According to r²SCAN, RaPd5P3 (space group Cmcm) has a net moment of 0.00 μB/atom.
At the r²SCAN level, Ca7Mg6Si14 (space group P6/mmm) shows a net moment of 0.00 μB/atom.
According to GGA-PBEsol, BaPdHg (space group P-6m2) has a logarithmic mean energy of the phonons that couple of 5.4 meV and a product of λ and the phonons' mean square energy of 19 meV².
At the an independent-particle absorption spectrum (r²SCAN, shifted to HSE06's gap) level, beryllium tungstate (space group I41/amd) (remark: by direct transitions alone, 0.19 eV above the indirect gap) shows a photon energy at which absorption reaches 1 per μm of 3.80 eV.